Calculated properties

crystal & case & functional & result \\
\hline
gaseous Htriaz & name: 1,3-diisopropyltriazene & ωB97M-V without VV10//ωB97X-D3(BJ) & permanent dipole moment 1.30 D; mean static electronic polarizability volume α′ 15.9 Å3 \\
gaseous Ru(allyl)Cl(CO) & name: (allyl)(carbonyl)chlororuthenium & ωB97M-V without VV10//ωB97X-D3(BJ) & permanent dipole moment 4.54 D \\
gaseous Pt(C2H5)(CH3)2I & - & ωB97X-D3(BJ) & total dipole moment 4.68 D \\
single gas-phase pair of neutral Na and La atoms & lowest-energy state found, μ > 0 for La(δ+) polarity & scalar-relativistic r2SCAN & electric dipole moment at an internuclear distance of 0.5 Å 0.13 D; electric dipole moment at an internuclear distance of 0.6 Å 4.51 D; electric dipole moment at an internuclear distance of 0.7 Å 5.81 D; electric dipole moment at an internuclear distance of 0.8 Å 3.62 D; electric dipole moment at an internuclear distance of 0.9 Å 4.08 D; electric dipole moment at an internuclear distance of 1 Å 4.06 D \\
gaseous Hf(CH3O)(MeCp)2(CH3) & - & ωB97X-D3(BJ) & total dipole moment 1.67 D \\
single gas-phase pair of neutral Zn and Bi atoms & lowest-energy state found, μ > 0 for Bi(δ+) polarity & scalar-relativistic r2SCAN & electric dipole moment at an internuclear distance of 0.8 Å -3.25 D; electric dipole moment at an internuclear distance of 0.9 Å -0.74 D; electric dipole moment at an internuclear distance of 1 Å -0.38 D; electric dipole moment at an internuclear distance of 1.1 Å -0.13 D; electric dipole moment at an internuclear distance of 1.2 Å 0.46 D; electric dipole moment at an internuclear distance of 1.3 Å 0.17 D \\
an isolated pair of neutral Cr and Pt atoms & lowest electronic state found, positive if the Pt end is positive & scalar-relativistic r2SCAN & electric dipole moment at an internuclear distance of 0.3 Å 1.07 D; electric dipole moment at an internuclear distance of 0.35 Å 0.87 D; electric dipole moment at an internuclear distance of 0.4 Å -1.94 D; electric dipole moment at an internuclear distance of 0.45 Å -1.53 D; electric dipole moment at an internuclear distance of 0.5 Å -1.14 D; electric dipole moment at an internuclear distance of 0.6 Å -2.17 D \\
gaseous AgCl(NCMe) & NCMe: acetonitrile & PBE0-D3(BJ) & dipole moment μ 12.12 D; HOMO level -6.74 eV; calculated H-L gap 5.71 eV; ZPVE 125.4 kJ mol⁻¹; S°(298 K) 348 J/(mol K); harmonic IR peak position of the most intense band 1457 cm-1 \\
single gas-phase pair of neutral Y and Cs atoms & lowest-energy state found, μ > 0 for Cs(δ+) polarity & scalar-relativistic r2SCAN & electric dipole moment at an internuclear distance of 0.35 Å -0.47 D; electric dipole moment at an internuclear distance of 0.4 Å -1.92 D; electric dipole moment at an internuclear distance of 0.45 Å -2.67 D; electric dipole moment at an internuclear distance of 0.5 Å -2.58 D; electric dipole moment at an internuclear distance of 0.6 Å -2.45 D; electric dipole moment at an internuclear distance of 0.7 Å 1.81 D \\
gaseous RhOI & name: iodooxorhodium & ωB97M-V without VV10//ωB97X-D3(BJ) & permanent dipole moment 2.69 D \\
single gas-phase pair of neutral Mg and Re atoms & lowest-energy state found, μ > 0 for Re(δ+) polarity & scalar-relativistic r2SCAN & electric dipole moment at an internuclear distance of 0.6 Å 1.00 D; electric dipole moment at an internuclear distance of 0.7 Å 1.68 D; electric dipole moment at an internuclear distance of 0.8 Å 0.96 D; electric dipole moment at an internuclear distance of 0.9 Å 0.65 D; electric dipole moment at an internuclear distance of 1 Å -1.01 D; electric dipole moment at an internuclear distance of 1.1 Å -1.27 D \\
gaseous Pt(CH3O)(CH3)2Cp & - & ωB97X-D3(BJ) & total dipole moment 3.40 D \\
single gas-phase pair of neutral Cs and Hg atoms & lowest-energy state found, μ > 0 for Hg(δ+) polarity & scalar-relativistic r2SCAN & electric dipole moment at an internuclear distance of 1.5 Å -6.01 D; electric dipole moment at an internuclear distance of 1.6 Å -6.26 D; electric dipole moment at an internuclear distance of 1.8 Å -6.63 D; electric dipole moment at an internuclear distance of 2 Å -6.88 D; electric dipole moment at an internuclear distance of 2.2 Å -7.12 D; electric dipole moment at an internuclear distance of 2.4 Å -7.41 D \\
gaseous Ga(allyl)3 & name: tris(allyl)gallium & ωB97M-V without VV10//ωB97X-D3(BJ) & permanent dipole moment 0.77 D \\
gaseous SiN & name: silicon mononitride & ωB97M-V without VV10//ωB97X-D3(BJ) & permanent dipole moment 3.07 D \\
gaseous SiHF3 & name: trifluorosilane & ωB97M-V without VV10//ωB97X-D3(BJ) & permanent dipole moment 1.35 D; mean static electronic polarizability volume α′ 3.63 Å3 \\